Calculated properties

Calculations on the carbon-zirconium pair (C_{Si}–Zr_{Si}) in alpha-quartz SiO2 (charge +1, spin 1/2, about C1 symmetry, nucleus: Si with 4 O at 1.61 to 1.62 Å, 3.91 Å from the atom with the most spin) with r2SCAN on HSE06 geometries yield a Voronoi spin population of the atom of 0.000 electrons.
With PBEsol on r2SCAN geometries, we obtain for cadmium diffusion by exchange with a vacancy in TiSi2 in Fddd (Si-substitutional, in a pair with V_Si, axes chosen so that c > b > a, rich limits at Δμi = 0 or zero vacancy formation energy, whichever is reached first, without other compounds) (remark: the same calculation in r2SCAN missed its lab check; diffusion in real samples may be far faster) an Ea for diffusion, equilibrium cv, Ti-rich of 2.44 eV and an Ea for diffusion, equilibrium cv, Si-rich of 3.45 eV.
With r²SCAN, we obtain for TaC in Fm-3m ((111)[11-2] shear loading, all other σij = 0) (remark: past the first instability in r2SCAN) a shear component of the Cauchy stress at an imposed shear strain of 35% of 53.7 GPa, a shear component of the Cauchy stress at an imposed shear strain of 38.5% of 56.4 GPa, a shear component of the Cauchy stress at an imposed shear strain of 42% of 58.0 GPa, a shear component of the Cauchy stress at an imposed shear strain of 45.5% of 59.0 GPa, a shear component of the Cauchy stress at an imposed shear strain of 49% of 59.3 GPa and a shear component of the Cauchy stress at an imposed shear strain of 52.5% of 58.0 GPa.
Calculations on the boron-phosphorus pair (B_{Si}–P_{Si}) in HfSiO4 in I41/amd (charge +1, spin 1/2, about Cs symmetry, nucleus: P with 4 O at 1.54 Å, part of the defect, 5.03 Å from the atom with the most spin) with r2SCAN on HSE06 geometries (remark: the isotropic part lacks core polarization) yield an A_iso(³¹P) of -0.18 MHz and a ³¹P anisotropic hyperfine coupling constant b (A∥ = a + 2b) of 0.26 MHz.